{"compound": "C3H9Cl3MnN2O2", "space_group": "Pca21", "system": "(100) surface, ending in H over H", "method": "r²SCAN+U+rVV10", "E − E_VBM of occupied surface states [eV]": 0.11, "scalar surface stress ½ Tr f (positive if tensile) [N/m]": 0.1}
{"compound": "Ag2CdSnTe3S", "space_group": "Cm", "system": "(010) surface, ending in Ag over 2 Te, from the bulk band edges", "method": "HSE06", "IP [eV]": 5.68}
{"compound": "ScHfN2", "space_group": "R-3m", "system": "(10-14) surface plane, outermost layer ScHfN2, subsurface ScHfN2", "method": "r2SCAN", "E_vac − EF [eV]": 1.92}
{"compound": "Ag3BiTe3", "space_group": "R-3", "system": "(10-11) surface plane, outermost layer Te, subsurface Ag", "method": "r²SCAN+rVV10", "outward displacement of the outermost Te atoms relative to the slab centre [Å]": 0.23}
{"compound": "ordered GeSe0.875S0.125", "space_group": "P-1", "system": "Ga substitutional on Ge (Ga(Ge)), 2i site at (0.35, 0.46, 0.12), under the growth conditions most favorable for the defect", "method": "r²SCAN+rVV10 with HSE06 band edges", "defect formation energy ΔHD,q (q = +1, EF = EV) [eV]": 0.91, "defect formation energy ΔHD,q (q = 0, EF = EV) [eV]": 1.20, "defect formation energy ΔHD,q (q = -1, EF = EV) [eV]": 1.62}
{"compound": "AuGaS2", "space_group": "Cc", "system": "H in an interstitial position (H(i))", "method": "r²SCAN with HSE06 band edges", "remark": "further charges may be stable", "(+/-) charge transition level above the VBM [eV]": 1.36, "(+/-) charge transition level below the CBM [eV]": 0.79}
{"compound": "Heusler Ni2MnSb", "space_group": "Fm-3m", "system": "(100) surface, ending in half a plane of Ni over MnSb", "method": "r2SCAN", "E_vac − EF [eV]": 4.30}
{"compound": "Na4HgP2", "space_group": "R-3m", "system": "Na-on-Hg antisite (Na(Hg))", "method": "r²SCAN+rVV10 with HSE06 band edges", "remark": "further charges may be stable", "number of unpaired spins in charge state 0": 1, "number of unpaired spins in charge state -1": 0.00}
{"compound": "ordered In0.5Al0.5Sb", "space_group": "P-4m2", "system": "(100) surface plane, outermost layer InSb, subsurface AlSb, from the bulk band edges", "method": "r²SCAN+rVV10", "IP [eV]": 4.81}
{"compound": "InAsSe3", "space_group": "C2/m", "system": "Mg substitutional on In (Mg(In)), Δμ at the growth limit of lowest defect ΔHf", "method": "r²SCAN+rVV10 with HSE06 band edges", "remark": "further charges may be stable", "ΔHf (EF = E_VBM + Eg/2) [eV]": 0.56}
{"compound": "Ba2Cr3As2O2", "space_group": "I4/mmm", "system": "(100) surface plane, outermost layer Ba2Cr3As2O2, subsurface Ba2Cr3As2O2", "method": "r2SCAN", "scalar surface stress ½ Tr f (positive if tensile) [N/m]": 0.1}
{"compound": "BaZnAl", "space_group": "Cmcm", "system": "(010) surface plane, outermost layer Ba, subsurface Zn", "method": "r²SCAN+rVV10", "work of cleavage [meV/Å^2]": 27.5, "scalar surface stress ½ Tr f (positive if tensile) [N/m]": 0.0}
{"compound": "Cu6TaNbSe8", "space_group": "F-43m", "system": "Nb-on-Ta antisite (Nb(Ta)), Δμ at the growth limit of lowest defect ΔHf", "method": "r²SCAN with HSE06 band edges", "defect formation energy ΔHD,q (q = 0, EF = EV) [eV]": 0.07}
{"compound": "BiNiO(AsO4)", "space_group": "P-1", "system": "(12-1) surface, ending in O (out of 3 O) over Ni, BiO, As, O, 2 O (out of 3 O) and 3 O", "method": "r²SCAN+U", "computed surface band gap [eV]": 2.78}
{"compound": "h-BN", "space_group": "P6_3/mmc", "system": "C–vacancy defect pair (C(B)–V(B))", "method": "HSE06", "remark": "shallow levels aren't counted", "highest stable charge state [e]": 0, "lowest stable q [e]": -2}
{"compound": "hexagonal Mn3Ge", "space_group": "P63/mmc", "system": "dilute Zr solute", "method": "r2SCAN", "remark": "it replaces Mn", "E_sol at the solubility limit [eV]": 1.54, "ΔV on adding the solute [Å³ per solute atom]": 14.9, "impurity moment μ_imp [Bohr magnetons]": -0.5}